Simulation summary

compound & space group & functional & result & experiment \\
\hline
Bi2GeTe4 & R3m & HSE06 & computed min. direct gap 0.57 eV & Bi2GeTe4 (R-3m): band gap 0.2 eV (0 K) \\
T2-Mo$_{5}$SiB$_{2}$ & - & r²SCAN, from the optical spectrum & plasma frequency ω$_{p}$ of the free electrons 4.79 eV & - \\